bixbyite indium sesquioxide, substitutional fluorine impurity at the oxygen site next to an indium vacancy defect, 6-fold O-coordinated In site, mean distance 2.19 Å, total magnetic moment 1 μB for q = +1 and 0 μB for q = 0; HISS (remark: one charge is never the lowest (negative U)); ΔQ (+1/0): 3.43 amu^½ Å; largest atom displacement on changing charge state, +1/0: 0.13 angstrom
cubic aluminium arsenide, substitutional germanium impurity at the arsenic site, q = +1, spin state 2S = 2; DFT (PBEsol) (remark: rough, as its electronic state depends on the k-points; sensitive to a small gap between the defect's levels); stretching force constant between germanium and each of its 3 nearest aluminum atoms: 4.8 eV/Å²; k_stretch(Ge–Al) for the 4th nearest Al: 5.6 eV/Å²
RuTi intermetallic (Pm-3m), iron diffusion via vacancies, Ti sublattice, paired with V_Ti, rich limits at the elemental references or the onset of spontaneous vacancy formation, other compounds not considered; DFT (r2SCAN) (remark: this method missed its lab check; an upper bound; diffusion in real samples may be far faster); activation energy of diffusion with equilibrium vacancies, Ru-rich: 4.95 eV; activation energy of diffusion with equilibrium vacancies, Ti-rich: 6.64 eV
a single W adatom on two layers of pseudomorphic Ag on Pt(111); RPBE (remark: the same calculation in r2SCAN+rVV10 missed its lab check on metal adatoms; the added element's arrangement is assumed); E_b of the adatom relative to the free atom (negative = bound): -1.910 eV